formula & system & functional & remark & specific resistance added to the clean boundary's [fΩ m²] & specific resistance [fΩ m²] & mean electron reflection probability [%] & Landauer conductance per area [×10¹⁵ S/m²] \\
\hline
interstitial F at an asymmetric Σ75 (3 $\bar{4}$ 0)/(2 $\bar{1}$1 10) GB in fcc Cu, 52.2° & stability rank 9 (of 62 sites, from the most stable down) by ML interatomic potential, 1.04 solute atoms per nm² of area & LAK + Landauer transport & the same calculation in r2SCAN missed its lab check on pure metals' clean boundaries & 0.093 & 0.295 & 25.6 & 0.8680 \\
B at the Σ9 (221)[1$\bar{1}$0] symmetric tilt grain boundary in fcc Rh & interstitial site, solute coverage 2.31 atoms/nm² & LAK + Landauer transport & the same calculation in r2SCAN missed its lab check on pure metals' clean boundaries; may not be converged & 0.033 & 0.430 & 49.4 & 1.150 \\
hcp Ru (10$\bar{1}$1)[1$\bar{2}$10] symmetrical tilt grain boundary containing H & interstitial site, solute coverage 7.6 atoms/nm² & PBEsol + Landauer transport & the same calculation in r2SCAN missed its lab check on pure metals' clean boundaries & 0.076 & 0.360 & 36.8 & 1.022 \\
C (interstitial) at the C54-TiSi$_2$ (131) twin GB & areal solute density 1.37 atoms/nm², lattice parameters ordered a < b < c & r2SCAN + Landauer transport & this method missed its lab check on pure metals' clean boundaries; may not be converged & -0.24 & 1.70 & 51.4 & 0.3029 \\
symmetric Σ5 [001] tilt grain boundary on the (310) plane of CsCl-type RuAl containing Cl in place of Ru & number of solute atoms per unit GB area = 1.18 nm⁻² & PBEsol + Landauer transport & the same calculation in r2SCAN missed its lab check on pure metals' clean boundaries & -0.18 & 2.05 & 72.9 & 0.3554 \\
S_Al defect at the Σ9 (221)[1$\bar{1}$0] symmetric tilt GB in CsCl-type NiAl & 4.06 solutes per nm² of boundary & r2SCAN + Landauer transport & this method missed its lab check on pure metals' clean boundaries; a lower structure may exist; the solute changed the boundary's structure; may not be converged & 0.15 & 1.27 & 57.2 & 0.4521 \\
fluorite CoSi$_2$ Σ11 (113)[1$\bar{1}$0] symmetric tilt boundary with Ag replacing Co & 1.07 solutes per nm² of boundary & PBEsol + Landauer transport & the same calculation in r2SCAN missed its lab check on pure metals' clean boundaries; may not be converged & 0.29 & 2.16 & 63.7 & 0.2946 \\
W at the Σ9 (114)[1-10] symmetric tilt grain boundary in bcc Mo & substituting for Mo, 4.75 solute atoms per nm² & LAK + Landauer transport & the same calculation in r2SCAN missed its lab check on pure metals' clean boundaries; the solute hardly binds there; the solute's site lies off the boundary plane; may not be converged & 0.032 & 0.991 & 54.0 & 0.5452 \\
H interstitial at the Σ5 (210)[001] symmetric tilt GB of L12 Al$_3$Sc & 2.68 solutes per nm² of boundary & r2SCAN + Landauer transport & this method missed its lab check on pure metals' clean boundaries; may not be converged & 0.23 & 1.77 & 50.4 & 0.2855 \\
S at the Σ11 STGB (boundary plane (113), tilt axis [1$\bar{1}$0]) in fcc Ir & sitting substitutionally on Ir positions, solute excess counted as 8.16 solute atoms per nm² & PBEsol + Landauer transport & the same calculation in r2SCAN missed its lab check on pure metals' clean boundaries; may not be converged & 0.508 & 0.787 & 61.7 & 0.7849 \\
MnP-type NiSi (110) twin boundary with S in place of Si & 1.47 solutes per nm² of boundary & LAK + Landauer transport & the same calculation in r2SCAN missed its lab check on pure metals' clean boundaries; may not be converged & 0.21 & 1.40 & 45.6 & 0.3257 \\